Simulation summary

Q: What does r2SCAN give for Zr5Al4 (space group P63/mcm)?
A: The volume is 19.9 Å³/atom.

Q: What does HSEsol+SOC give for Ba2NiAg3Si2 (space group P3m1)?
A: The volume is 23.2 Å³/atom.

Q: What does r2SCAN give for ScRhGe (space group P-62m) (under uniaxial strain of -0.8% in the [11-20] direction)?
A: The volume is 16.4 Å³/atom.

Q: What does r²SCAN+rVV10 give for As2SeSBr2 (space group Pm)?
A: The volume is 26.0 Å³/atom.